1. monoclinic GaAlB2As3P (space group Pm): HSE06 density 4.424 g cm⁻³, mean nearest-neighbour distance 2.129 angstrom, lattice parameter a 6.316 angstrom, unit-cell parameter b 3.650 angstrom, c 6.445 angstrom, lattice parameter β (conventional cell) 109.1 deg
2. tetragonal BePbSb2 (space group I-42d), +2% isotropic strain within the (100) plane: r2SCAN min. optical phonon freq. at Γ (imag. as negative) 45.81 cm^-1
3. trigonal YAgSeS (space group P3m1), -0.5% isotropic strain within the (0001) plane: PBEsol elastic strain energy 0.394 meV per atom, average in-plane stress (σxx + σyy)/2 (tensile > 0) -0.535 GPa
4. monoclinic Cu2Ga2Se3S (space group C2), at p = 4 GPa: PET-OMat-S+D3(BJ) (machine-learned potential) atomic volume 19.8 Å3/atom
5. orthorhombic Hf2N2Se (space group Immm): HSE06 theoretical smallest direct gap 2.895 eV
6. orthorhombic I4Br3F (space group Imm2): PET-MAD-S 1.6+D3(BJ) (machine-learned potential) atomic volume 35.9 Å3/atom
7. tetragonal Mg3Zn2Se5 (space group I-4m2), +1% uniaxial strain parallel to [110]: r2SCAN ⟨ε⊥⟩ -0.388 %
8. orthorhombic KGa2F7 (space group Cmmm): PBEsol theoretical band gap Eg 4.01 eV